## Pb$_{15}$PtS$_{32}$ (112) in I4
DFT (r2SCAN) results
remark: may be polar
surface energy σ: 0.32 J/m^2

## LuAgS$_2$ (0001) in R-3m
DFT (r2SCAN) results
surface energy σ: 0.40 J/m^2